Rh₂Al₃ [#139] was studied in r²SCAN, where its mass per unit volume equals 6.947 g/cm3, its avg. NN distance r_NN equals 2.559 Å, its unit cell dimension a equals 3.100 Å, its cell length c equals 14.26 Å and its average distance from the Rh site to its 14 nearest neighbors equals 2.787 Å.